Simulation summary

r²SCAN predicts that a neutral O vacancy in Ca2LuSbO6 in R-3 (40-atom cell) has a mean outward displacement of first-shell atoms from the defect site of 0.007 Å and a maximum host-atom displacement of 0.583 Å.
r²SCAN predicts that a neutral selenium antisite on the copper site (Se_Cu) in Ba4Cu3O6Se in Im-3m, #229 (supercell size: 28 atoms) has a mean outward displacement of first-shell atoms from the defect site of 0.072 Å and a maximum host-atom displacement of 0.072 Å.
r²SCAN gives a neutral antimony vacancy (V_Sb) (site 3 of 3) in InAl4Sb5 in I-4m2, #119 (supercell size: 30 atoms) a mean outward displacement of first-shell atoms from the defect site of -0.233 Å and a maximum host-atom displacement of 1.032 Å.
r²SCAN+D3(BJ) gives a neutral S vacancy (site 1 of 5) in TiPt4S10 in P-3m1 (45-atom cell) a mean outward displacement of first-shell atoms from the defect site of 0.345 Å and a maximum host-atom displacement of 0.371 Å.
r²SCAN predicts that a neutral silicon vacancy (V_Si) (next to 2 Ge and 2 Si) in Si3Ge2Sn in I-4m2, #119 (supercell size: 30 atoms) (remark: doubtful: a label or description may not fit the structure that was computed) has a mean outward displacement of first-shell atoms from the defect site of -0.578 Å.
r²SCAN predicts that a neutral Ni-on-Cu antisite in Ni5CuGe2 in Pbam (32-atom cell) has a mean outward displacement of first-shell atoms from the defect site of -0.014 Å and a maximum host-atom displacement of 0.065 Å.
r²SCAN gives a neutral iridium vacancy (V_Ir) in Cr2Ir in Fd-3m, #227 (supercell size: 24 atoms) a mean outward displacement of first-shell atoms from the defect site of -0.018 Å and a maximum host-atom displacement of 0.034 Å.
r²SCAN predicts that a neutral lead vacancy (V_Pb) (next to 6 S) in Pb4S3Se in R-3m, #166 (supercell size: 32 atoms) has a mean outward displacement of first-shell atoms from the defect site of 0.162 Å and a maximum host-atom displacement of 0.178 Å.
r²SCAN gives a neutral iron antisite on the silicon site (Fe_Si) in TiFeSi in Pnma, #62 (supercell size: 24 atoms) a mean outward displacement of first-shell atoms from the defect site of -0.070 Å and a maximum host-atom displacement of 0.230 Å.
r²SCAN predicts that a neutral iron antisite on the silicon site (Fe_Si) in Mn4Fe2GeSi in P-4m2, #115 (supercell size: 32 atoms) has a mean outward displacement of first-shell atoms from the defect site of -0.004 Å and a maximum host-atom displacement of 0.071 Å.
r²SCAN predicts that a neutral germanium antisite on the molybdenum site (Ge_Mo) in Nb3Mo3SnGe in R3, #146 (supercell size: 32 atoms) has a mean outward displacement of first-shell atoms from the defect site of 0.029 Å and a maximum host-atom displacement of 0.147 Å.
r²SCAN gives a neutral Ge-on-Pb antisite in Li2PbGeS3Se in Cm (32-atom cell) a mean outward displacement of first-shell atoms from the defect site of -0.026 Å and a maximum host-atom displacement of 0.404 Å.
r²SCAN+rVV10 predicts that a neutral titanium antisite on the palladium site (Ti_Pd) in TiPdTe4 in P-3m1, #164 (supercell size: 24 atoms) has a mean outward displacement of first-shell atoms from the defect site of 0.069 Å and a maximum host-atom displacement of 0.241 Å.
r²SCAN gives a neutral cadmium antisite on the tellurium site (Cd_Te) (next to 4 Zn) in CdZn3Te4 in P-4m2, #115 (supercell size: 32 atoms) a mean outward displacement of first-shell atoms from the defect site of 0.030 Å and a maximum host-atom displacement of 0.108 Å.
r²SCAN gives a neutral gallium antisite on the antimony site (Ga_Sb) (site 7 of 7) in In6GaSb7 in P1, #1 (supercell size: 28 atoms) a mean outward displacement of first-shell atoms from the defect site of -0.162 Å and a maximum host-atom displacement of 0.171 Å.
r²SCAN predicts that a neutral germanium vacancy (V_Ge) in PdNi3GeSi3 in Pm, #6 (supercell size: 32 atoms) has a mean outward displacement of first-shell atoms from the defect site of -0.017 Å and a maximum host-atom displacement of 0.141 Å.